Simulation summary

1. vapor-phase conversion of MoO2F2 and SiH3 into MoO2F and SiH3F by an abstraction mechanism: transition-state theory with Eckart tunneling on PW6B95-D3(BJ)//ωB97X-D3(BJ) (remark: not checked against measurements; a far lower saddle may exist; overstated, as the saddle lies below the reactants) log10 of the high-pressure-limit rate constant (cm³ molecule⁻¹ s⁻¹) at 100 °C -11.7, log10 of the high-pressure-limit rate constant (cm³ molecule⁻¹ s⁻¹) at 200 °C -12.1, log10 of the high-pressure-limit rate constant (cm³ molecule⁻¹ s⁻¹) at 300 °C -12.3, log10 of the high-pressure-limit rate constant (cm³ molecule⁻¹ s⁻¹) at 400 °C -12.5
2. the gas-phase ligand exchange MoO2Cl2 + Al(N(CH3)2)3 → MoO2(N(CH3)2)Cl + Al(N(CH3)2)2Cl: transition-state theory with Eckart tunneling on PBE0-D3(BJ)//ωB97X-D3(BJ) (remark: not checked against measurements; overstated, as the saddle lies below the reactants; the pair may be trapped as a complex) log10 of the high-pressure-limit rate constant (cm³ molecule⁻¹ s⁻¹) at 100 °C -9.8, log10 of the high-pressure-limit rate constant (cm³ molecule⁻¹ s⁻¹) at 200 °C -10.9, log10 of the high-pressure-limit rate constant (cm³ molecule⁻¹ s⁻¹) at 300 °C -11.8, log10 of the high-pressure-limit rate constant (cm³ molecule⁻¹ s⁻¹) at 400 °C -12.5
3. gas-phase protolysis Mo(CH2CHCH2)Cp(CO)2 + HCl → MoCpCl(CO)2 + CH3CHCH2: transition-state theory with Eckart tunneling on ωB97M-V//ωB97X-D3(BJ) (remark: this method missed its lab check on rates) log10 of the high-pressure-limit rate constant (cm³ molecule⁻¹ s⁻¹) at 100 °C -25.3, log10 of the high-pressure-limit rate constant (cm³ molecule⁻¹ s⁻¹) at 200 °C -22.8, log10 of the high-pressure-limit rate constant (cm³ molecule⁻¹ s⁻¹) at 300 °C -21.1, log10 of the high-pressure-limit rate constant (cm³ molecule⁻¹ s⁻¹) at 400 °C -19.9
4. gas-phase reaction Al(CH3)2Cl + HI → Al(CH3)2I + HCl: transition-state theory with Eckart tunneling on PW6B95-D3(BJ)//ωB97X-D3(BJ) (remark: the same calculation in ωB97M-V missed its lab check on rates) log10 of the high-pressure-limit rate constant (cm³ molecule⁻¹ s⁻¹) at 100 °C -13.1, log10 of the high-pressure-limit rate constant (cm³ molecule⁻¹ s⁻¹) at 200 °C -13.1, log10 of the high-pressure-limit rate constant (cm³ molecule⁻¹ s⁻¹) at 300 °C -13.1, log10 of the high-pressure-limit rate constant (cm³ molecule⁻¹ s⁻¹) at 400 °C -13.1